Ru(0001) (clean surface), C atom (bonded to H, 2 C and Ru; one of 5 alike) of intact adsorbed RuCp2, adsorption density 0.99 nm⁻²
functional: PBEsol ΔSCF on r2SCAN+rVV10 geometries
remark: not checked against measurements; partly dissociated, with a bond stretched by over 18%; a charge-transfer final state, so the main line may lie higher
C 1s CLS (reference: C bonded to H, 2 C and Ru in RuCp2 gas, adsorbate-free surface WF added): -0.18 eV

a single Ni adatom at a close-packed step of Pt(100)
functional: RPBE
adsorption energy difference between the foot of the step and the terrace (step minus terrace, negative if the step is favored): -0.115 eV

columbium [No. 229], interstitial nitrogen atom at the 1/2⟨111⟩ screw dislocation, b = 1/2⟨111⟩, ξ ∥ ⟨111⟩, defect repeated periodically every 8.5 Å along the line
functional: PBEsol
remark: the same calculation in r2SCAN missed its lab check in other metals
E<sub>b</sub> to the dislocation, positive if attractive: 0.16 eV

reaction Ni(CH2CHCH2)(Cp)* → Ni(CH2CHCH2)* + (Cp)* on Ni/Si-terminated NiSi(111) precovered with 2.6 H per nm², surface cell area 1.16 nm²
functional: r2SCAN+rVV10//rev-vdW-DF2
remark: the same calculation in rev-vdW-DF2 missed its lab check on clean surfaces' barriers; the barrier may be too high, as the path starts above the reactants' lowest state; the layer rearranges into a higher form than its reference, and a lower one may exist; the clean surface was searched harder than the layer; DFT didn't follow the whole path; the clean surface's value is doubtful
transition-state destabilisation relative to the clean surface, both energies referenced to the gas (positive = less stable): 1.00 eV

Cl-decorated V_O near the interface between the (100) face of orthorhombic HfO<sub>2</sub> and amorphous SiO<sub>2</sub>, in orthorhombic HfO<sub>2</sub>, 0.7 Å from interface 1
functional: TASK
remark: one site in one model; shallow levels aren't counted
favored charge state at E<sub>F</sub> = E<sub>V</sub> of orthorhombic HfO<sub>2</sub>: 1 e
thermodynamically stable charge state at E<sub>F</sub> = E<sub>CBM</sub> of orthorhombic HfO<sub>2</sub>: -1 e

gas-phase adduct of Ru(CH<sub>3</sub>O)F<sub>4</sub> with CH<sub>3</sub>OH preceding protonolysis to Ru(CH<sub>3</sub>O)<sub>2</sub>F<sub>3</sub> and HF, quartet state
functional: PW6B95-D3(BJ)//ωB97X-D3(BJ)
remark: not checked against measurements
ΔH(298 K) relative to separated reactants: -123.9 kJ/mol

BN [P63/mmc], layered hexagonal structure, in shear on (0001) along [1-100], other stresses relaxed
functional: r2SCAN+rVV10
remark: on a k-mesh that may miss the band edges
theoretical band gap at 8.2% shear strain: 4.56 eV
theoretical band gap at 8.8% shear strain: 4.55 eV
theoretical band gap at 9.6% shear strain: 4.50 eV
theoretical band gap at 10.5% shear strain: 4.44 eV

4H-carborundum [No. 186], Ti<sub>Si</sub>-C<sub>i</sub> pair, 4H polytype, charge +1, spin 1/2, on the quasi-cubic site of Si, about Cs symmetry, nucleus: Si with 4 C at 1.78 to 1.86 Å, 2.79 Å from the atom with the most spin
functional: HSE06
remark: this charge is never the stable one; the isotropic part lacks core polarization
smallest-magnitude principal value of the ²⁹Si hyperfine tensor: -44.4 MHz
middle principal silicon-29 HFC value by magnitude: -44.5 MHz
largest-magnitude principal component of A(²⁹Si): -78.8 MHz

amorphous GaZnO_x (Ga/Zn = 5/1), Ga atom (with a share of the trapped electrons; neighbours O at 1.87, 1.99 and 2.01 Å; nearest metal Ga at 2.53 Å; 1.18 Å from the defect) at an O vacancy with one H 2.0 Å away (charge -1; as H on metal; the missing O was bonded to 3 Ga; the metals nearest to the vacant site are Ga at 1.2 Å, Ga at 1.5 Å, Ga at 2.9 Å, Ga at 3.3 Å and Ga at 3.5 Å)
functional: LAK ΔSCF on r2SCAN geometries
remark: not checked against measurements; a learned potential made the glass; metals trap two of the electrons; includes a lasting rearrangement of the glass; without the cell's charged background, about 0.2 eV higher per unit of positive charge
E<sub>B</sub>(Ga 2p) − ⟨E<sub>B</sub>(Ga 2p, defect-free film)⟩: -0.33 eV

rhombohedral lanthanum aluminium oxide, diffusion of interstitial Ru, path: the lowest for long-range travel, charge +1
functional: r2SCAN
remark: rough, as the host's stress is far from linear; a rival form or path lies close; the supercell may bias an open shell's anisotropy; an unconfirmed saddle; depends on the cell's size; a doubtful electronic state; not checked against measurements
energy barrier to migration with the cell volume changed hydrostatically by -1.5%: 2.515 eV
energy barrier to migration with the cell volume changed hydrostatically by +1.5%: 2.336 eV

a 2-atom Ru cluster on Si(100)-(2×1), with one Cl on each dimer atom, lowest form found, including any reaction with the surface
functional: r2SCAN+rVV10
remark: an atom lies within the surface; the lowest form lies wholly beneath the top layer; it reacts with the surface, and a lower structure may well be missing
shortest Ru-Ru distance in the cluster: 3.03 Å
Q<sub>Bader</sub> of the cluster: -1.95 e
E<sub>adh</sub> (vs. isolated cluster at its as-adsorbed geometry, positive if bound): 9.65 eV

surface step Rh(acac)(CO)<sub>2</sub>* → Rh(acac)(CO)* + CO* on O-precovered Rh(211) (7.9 O/nm²), 1.78 nm² cell, acac: acetylacetonate
functional: optB88-vdW//rev-vdW-DF2
remark: the same calculation in rev-vdW-DF2 missed its lab check on clean surfaces' barriers; it binds differently on the clean surface
transition-state destabilisation relative to the clean surface, both energies referenced to the gas (positive = less stable): 3.18 eV